[RPBE//r2SCAN+rVV10] YF3 (010), reaction Y(HCOO)2* + F* + HCOOH(g) → Y(HCOO)3* + HF(g) at a top Y atom (originally bonded to 8 F), surface unit cell of 1.66 nm² (remark: not checked against measurements; a state may be metastable): ligand uptake energy (negative = exothermic) = 0.46 eV
[RPBE] 2H-Se2W (P63/mmc), (O_Se + V_W) complex, 2H polytype, at the measured lattice, charge -2, C1 but nearly Cs symmetry, local vibrational mode: the 2nd highest of 3, an asymmetric W-O-W stretch (remark: the ground state's spin is unsure): harmonic vibrational frequency (72-site supercell, single k-point) = 451 1/cm
[ωB97M-V/SMD//B3LYP-D4 with no outer waters] reaction of aqueous ReO3(OH)(H2O) with H3PO4 to form ReO3(H2PO4)(H2O)2, ligand, in any protonation state: phosphate (remark: not checked against measurements, and ωB97M-V/SMD's mean absolute error on binding constants is 9.3 log units): log10 equilibrium constant (25 °C) = -1.3, ΔrG° at 25 °C = 7.5 kJ/mol
[HSE06 ΔSCF on r2SCAN geometries] amorphous InGaZnO4, O atom (neighbours Ga at 1.87 Å (which has 4 O), Zn at 1.95 Å (4 O), Zn at 2.24 Å (5 O), In at 2.26 Å (6 O); 2.58 Å from the defect) at an O vacancy (charge +2; the missing O was bonded to 1 In, 1 Ga and 2 Zn; nearest metals Zn at 2.2 Å, Zn at 2.4 Å, Ga at 2.5 Å, In at 2.6 Å and Ga at 3.5 Å) (remark: not checked against measurements; a learned potential made the glass; without the cell's charged background, about 0.2 eV higher per unit of positive charge): ΔEB(O 1s) with respect to the pristine-film O average = 0.48 eV